Computed values

compound  system  functional  remark  quadrupole coupling C_Q of ⁶⁷Zn [MHz]  field-gradient asymmetry η
low-density a-InGaZnO4 model with ρ = 4.75 g·cm⁻³  Zn atom (neighbours O at 1.92, 2.00 and 2.08 Å; H at 1.67 Å; nearest metal Ga at 2.95 Å; 1.67 Å from the defect) at interstitial H (charge -1; as H on metal; nearest metals Zn at 1.7 Å, In at 2.1 Å, Zn at 2.9 Å, In at 2.9 Å and Ga at 3.3 Å)  LAK on r2SCAN geometries  such values missed their lab check; a learned potential made the glass; usually not the lowest form at this charge  13.1  0.79